Task: estimate the r2SCAN+D4 result for a (001) slab of V<sub>6</sub>MoSe<sub>14</sub> (Cm).
Answer: surface formation energy 0.16 J m⁻²